First-principles data

Q: What does PBEsol give for rhombohedral CdZnSiGeO$_{6}$ in R3?
A: The ρ is 6.573 g/cm^3, the mean distance to the closest neighbouring atom is 1.877 Å, the cell length a is 5.061 Å, the c is 12.80 Å, the mean Zn–neighbor distance (3 nearest neighbors) is 2.018 Å and the mean Cd–neighbor distance (3 nearest neighbors) is 2.140 Å.

Task: estimate the PBE+D3(BJ) result for a neutral missing sulfur atom (v$_{\mathrm{S}}$) (site 2 of 3) in trigonal NbWS$_{3}$Te in P3m1 (24-atom supercell).
Answer: average displacement of first-nearest-neighbor atoms away from the defect site -0.035 Å and max. displacement of host atoms 0.038 Å

Q: What does PBEsol give for a neutral missing nitrogen atom (v$_{\mathrm{N}}$) (site 1 of 4) in monoclinic ZrHf$_{4}$CN$_{4}$ in Cm (30-atom supercell)?
A: The near-Fermi-level density of states (DOS, window half-width ≈ 0.4 eV) is 0.280 states/eV per atom.

Task: estimate the PBEsol result for a neutral missing aluminum atom (v$_{\mathrm{Al}}$) in AlMoB MAB phase (relative to the pure elements, supercell of 30 atoms).
Answer: E$_{form}$ 1.44 eV

Q: What does PBE+D3 give for trigonal Sn$_{3}$S$_{4}$Se$_{2}$ in P3m1?
A: The enthalpy of formation is -0.39 eV per atom.

Q: What does PBE give for Ge substituting for Si (site 4 of 4) in W3MoSi8 in P2/m (1 in 16)?
A: The substitutional energy is 0.74 eV.

Task: estimate the PW91 result for the (11-20) surface of PtNiSi in P3m1 (7.8 Å film).
Answer: work function Φ 5.00 eV

Task: estimate the PBEsol result for the tetragonal Al$_{4}$Ba (100) surface in I4/mmm (d$_{slab}$ = 6.8 Å).
Answer: E$_{surf}$ 0.93 J m⁻²

Q: What does r2SCAN give for the B1 RbF (001) surface (d$_{slab}$ = 11.5 Å)?
A: The ionization potential is 6.04 eV.

Q: What does PBE give for a substitutional lead impurity at the antimony site (Pb$_{\mathrm{Sb}}$) in orthorhombic LaSbTe in Cmme (+0.8% biaxial strain in the (110) plane (indexed on the ordered cell), 1 in 8)?
A: The substitutional energy is 0.71 eV.

Task: estimate the HSE06 result for CuAg3O2 in R-3m (remark: doubtful: it includes the strain energy of another functional's geometry).
Answer: energy of mixing ΔE$_{mix}$ (reference states: Cu$_{2}$O and Ag$_{2}$O, both in space group Pn$\bar{3}$m) -17.91 meV/atom

Task: estimate the r2SCAN result for a substitutional phosphorus impurity at the selenium site (P$_{\mathrm{Se}}$) in orthorhombic ZnHgSSe in Pmm2 (on 1 of 8 sublattice sites).
Answer: substitutional energy 1.66 eV

Q: What does vdW-DF give for a neutral O interstitial in In2Ge2O7 in Fd-3m (44-atom cell, from the pure elements) (remark: doubtful: it includes the strain energy of another functional's geometry)?
A: The E$_{form}$ is 3.29 eV.

Task: estimate the HSE06@PBE result for the (110) surface of Ta2O5 in Cmmm (11.1 Å film).
Answer: calculated bandgap 4.17 eV
Experimentally, bulk Ta2O5 (phase not stated) has a band gap of 3.9 eV.

Q: What does rSCAN give for the tetragonal Ga$_{3}$AsSb$_{2}$ (100) surface in I$\bar{4}$m2 (d$_{slab}$ = 8.4 Å)?
A: The ionization potential is 4.81 eV.

Q: What does HSE06 give for a sheet of FeNiI4 in P21/m (1 layer)?
A: The total magnetic moment per atom is 1.00 μ_B/atom.